DFT results

| Formula | Method | Remark | Result | measured |
|---|---|---|---|---|
| GaAs0.875P0.125/Ge0.9375Sn0.0625 on Ge(110) | HSE06 with spin–orbit coupling | - | valence band discontinuity ΔE_v (positive if higher in GaAs₀.₈₇₅P₀.₁₂₅) -0.763 eV; computed bandgap of GaAs₀.₈₇₅P₀.₁₂₅ 1.39 eV; computed bandgap of Ge₀.₉₃₇₅Sn₀.₀₆₂₅ 0.482 eV | - |
| tetragonal ZnF₂(100)/orthorhombic Ta₃N₅(001) heterojunction | r2SCAN+rVV10 with HSE06 band edges | - | valence band discontinuity ΔE_v (positive if higher in ZnF₂) -3.53 eV; conduction band discontinuity ΔE_c (positive if higher in ZnF₂) 0.389 eV | - |
| rhombohedral MoS₂(0001)/orthorhombic BaAu₂P₄(111) heterojunction, coincidence cell 2 | r2SCAN+rVV10 with HSE06 band edges | - | valence band discontinuity ΔE_v (positive if higher in MoS₂) -0.712 eV; conduction band discontinuity ΔE_c (positive if higher in MoS₂) -0.0680 eV | - |
| P21/c SrBiO3(10-1) on F-43m ZnTe(110) | r2SCAN+rVV10 with HSE06 band edges | - | valence band discontinuity ΔE_v (positive if higher in SrBiO₃) -0.275 eV; conduction band discontinuity ΔE_c (positive if higher in SrBiO₃) -1.22 eV | - |
| Pm-3m Ti3AlC(100) on Fm-3m TaC(100) | r2SCAN+rVV10 | - | work of separation per unit area 2.97 J/m²; smallest cross-interface atomic separation 1.45 Å; work function of Ti₃AlC minus that of TaC 0.686 eV | - |
| hexagonal ZnSe | DFT-r2SCAN | - | heat of formation -0.85 eV per atom | ZnSe (F-43m): formation enthalpy -38 kcal/mol, or -0.824 eV/atom (298 K) |
| fcc Ag(111)/half-Heusler HoNiSb(110) interface, coincidence cell 2 | r2SCAN+rVV10 | - | smallest cross-interface atomic separation 2.64 Å; interface dipole 0.768 eV | - |
| Nb₀.₆Ba₀.₄O₁.₉ gate dielectric on 4H-SiC | DFT-r2SCAN | a learned potential made the glass | ρ (insulator) 4.38 g/cm3; high-frequency dielectric constant of the insulator 3.40 | - |